monoclinic Hf$_3$Ni$_2$Si$_3$Ge [Cm, monoclinic] / r2SCAN+rVV10 / heat of formation -0.77 eV/atom